a single Mo adatom on Co(0001) with Bi in a quarter of its top layer was studied in r²SCAN+rVV10 (remark: this method missed its lab check on metal adatoms; the adatom is metastable, as it's lower once it enters or rearranges the surface; the added element's arrangement is assumed), where its adatom adsorption energy E_ads (gas-phase atom as zero, negative if bound) equals -3.123 eV.

a single Cu atom adsorbed on monolayer WSe₂ was studied in HSE06+D3(BJ)//r²SCAN+rVV10 (remark: the same calculation in r2SCAN+rVV10 missed its lab check on metal adatoms), where its adatom adsorption energy E_ads (gas-phase atom as zero, negative if bound) equals -1.053 eV.

Within r²SCAN+rVV10, an isolated Mo adatom on Mo(110) with 0.25 ML of Si substituted into the surface layer (remark: this method missed its lab check on metal adatoms; the added element's arrangement is assumed) is found to have an adatom adsorption energy E_ads (gas-phase atom as zero, negative if bound) of -4.439 eV.

Within rev-vdW-DF2, a single molybdenum adatom on the fluorine-terminated (111) surface of silicon (one fluorine atom per top-layer atom) (remark: the same calculation in r2SCAN+rVV10 missed its lab check on metal adatoms; the adatom is metastable, as it's lower once it enters or rearranges the surface; functionals disagree on its spin; an idealized termination) is found to have an adatom adsorption energy E_ads (gas-phase atom as zero, negative if bound) of -2.682 eV.

a single Ru adatom on W(110) with Cr in a quarter of its top layer was studied in RPBE (remark: the same calculation in r2SCAN+rVV10 missed its lab check on metal adatoms; the slab's magnetism may be an artefact; the added element's arrangement is assumed), where its adatom adsorption energy E_ads (gas-phase atom as zero, negative if bound) equals -6.235 eV.

isolated Rh_ad on pseudomorphic Rh_2ML/Ru(0001) was studied in PBEsol (remark: the same calculation in r2SCAN+rVV10 missed its lab check on metal adatoms; functionals disagree on its spin; the added element's arrangement is assumed), where its adatom adsorption energy E_ads (gas-phase atom as zero, negative if bound) equals -5.260 eV.

a single Ir adatom on Ir(111) at −1.5% biaxial strain was studied in PBEsol (remark: the same calculation in r2SCAN+rVV10 missed its lab check on metal adatoms), where its adatom adsorption energy E_ads (gas-phase atom as zero, negative if bound) equals -5.983 eV.

Within PBEsol, an isolated Ru adatom on Cu(110) under 3% biaxial tensile strain (remark: the same calculation in r2SCAN+rVV10 missed its lab check on metal adatoms; the adatom is metastable, as it's lower once it enters or rearranges the surface) is found to have an adatom adsorption energy E_ads (gas-phase atom as zero, negative if bound) of -5.090 eV.

a single Si adatom on clean GaN(101̄0) was studied in HSE06+D3(BJ)//r²SCAN+rVV10 (remark: not checked against measurements; the adatom is metastable, as it's lower once it enters or rearranges the surface), where its adatom adsorption energy E_ads (gas-phase atom as zero, negative if bound) equals -3.699 eV.

Within RPBE, a single Mo adatom on Ta(110) with Cr in a quarter of its top layer (remark: the same calculation in r2SCAN+rVV10 missed its lab check on metal adatoms; the added element's arrangement is assumed) is found to have an adatom adsorption energy E_ads (gas-phase atom as zero, negative if bound) of -5.129 eV.

Within r²SCAN+rVV10, a lone Cu ad-atom on Ti(0001) (remark: this method missed its lab check on metal adatoms) is found to have an adatom adsorption energy E_ads (gas-phase atom as zero, negative if bound) of -3.616 eV.

Within PBEsol, a single Cu adatom on two layers of pseudomorphic Ir on Rh(111) (remark: the same calculation in r2SCAN+rVV10 missed its lab check on metal adatoms; the added element's arrangement is assumed) is found to have an adatom adsorption energy E_ads (gas-phase atom as zero, negative if bound) of -3.625 eV.

Within PBEsol, a single Ru atom adsorbed on monolayer MoS₂ (remark: the same calculation in r2SCAN+rVV10 missed its lab check on metal adatoms) is found to have an adatom adsorption energy E_ads (gas-phase atom as zero, negative if bound) of -3.760 eV.

a single Mo adatom on monolayer h-BN was studied in PBEsol (remark: the same calculation in r2SCAN+rVV10 missed its lab check on metal adatoms), where its adatom adsorption energy E_ads (gas-phase atom as zero, negative if bound) equals -0.154 eV.